DFT results

r²SCAN predicts that an O atom (bonded to 4 In; 3.32 Å from the defect) at interstitial H (charge -1; as a hydroxyl; nearest metals In at 2.6 Å, In at 2.6 Å, In at 2.7 Å, Ga at 3.1 Å and In at 3.1 Å) in amorphous phase of In-Ga-Zn-O with 4:1:1 cation stoichiometry (remark: not checked against measurements; a learned potential made the glass; metals trap two of the electrons, and in HSE06 such forms are almost never as stable as charge +1; includes a lasting rearrangement of the glass; without the cell's charged background, about 0.2 eV higher per unit of positive charge; with the core hole its sign may differ) has an O 1s binding energy shift in the initial-state approximation, relative to the O mean in the pristine film of -0.20 eV and an O 1s BE shift (initial state only, same atom, defective minus pristine) of 0.18 eV. r²SCAN gives an O atom (neighbours In at 2.14 Å (which has 6 O), In at 2.14 Å (5 O), Zn at 2.15 Å (5 O), In at 2.25 Å (6 O)) in In-Zn-O in the amorphous phase (In:Zn at. ratio 5:1) (melt-quench model no. 6, without defects) (remark: not checked against measurements; a learned potential made the glass) an O 1s binding energy shift in the initial-state approximation, relative to the O mean in the pristine film of 0.06 eV. r²SCAN gives an O atom (bonded to 3 In and 1 Zn; 3.56 Å from the defect) at an O vacancy with one H 2.7 Å away (charge -1; as H on metal; the missing O was bonded to 1 In, 1 Ga and 1 Zn; the metals nearest to the vacant site are Zn at 1.8 Å, In at 1.8 Å, In at 2.8 Å, In at 2.9 Å and Ga at 3.1 Å) in amorphous phase of In-Ga-Zn-O with 4:2:3 cation stoichiometry (remark: not checked against measurements; a learned potential made the glass; metals trap two of the electrons, and in HSE06 such forms are almost never as stable as charge +1; without the cell's charged background, about 0.2 eV higher per unit of positive charge; with the core hole its sign may differ) an O 1s binding energy shift in the initial-state approximation, relative to the O mean in the pristine film of -0.02 eV and an O 1s BE shift (initial state only, same atom, defective minus pristine) of -0.25 eV. r²SCAN gives an O atom (bonded to 3 Ga; 3.73 Å from the defect) at an O vacancy holding one H (charge -1; as H on metal; the missing O was bonded to 3 Ga; nearest metals Ga at 1.7 Å, Ga at 1.9 Å, Ga at 2.1 Å, Ga at 3.1 Å and Ga at 3.3 Å) in amorphous form of Ga2O3 (remark: not checked against measurements; a learned potential made the glass; metals trap two of the electrons; includes a lasting rearrangement of the glass; without the cell's charged background, about 0.2 eV higher per unit of positive charge; with the core hole its sign may differ) an O 1s binding energy shift in the initial-state approximation, relative to the O mean in the pristine film of -0.09 eV and an O 1s BE shift (initial state only, same atom, defective minus pristine) of 0.22 eV.